DFT results

LDA gives PdNi (space group Pm-3m) (remark: doubtful: it includes the strain energy of another functional's geometry) a relative total energy (R3̄m phase taken as zero) of 22.29 meV/atom.
PBE predicts that SnPdZr (space group No. 216) (ε_biax = +1.5% in the (111) plane, all other strains zero) (remark: without LO-TO splitting) has a highest-frequency Γ mode without LO–TO splitting of 181 cm⁻¹.
PBEsol gives ZrTiS4 (space group P2/c) a V/N of 21 Å³/atom.
rev-vdW-DF2 predicts that Hf₂SSe₃ (space group No. 156) has an electron effective mass of 0.49 m0.
WC gives PdPtTi₂Si₄ (space group No. 6) an average DOS within approximately ±0.2 eV of the Fermi level of 0.437 states/eV per atom.
LDA predicts that GeSb (space group F-43m) has a ΔE_f of 0.4 eV/atom.
HSE06@PBE predicts that Hf₅S₂Se₈ (space group No. 164) (ε_biax = +3% in the (0001) plane, all other strains zero) has a calculated direct gap E_g,dir of 2.149 eV.
GLLB-SC predicts that SrFCl (space group No. 129) (in the BaFCl lattice) (remark: doubtful) has a directionally averaged hole effective mass (harmonic mean) of 2.925 m0.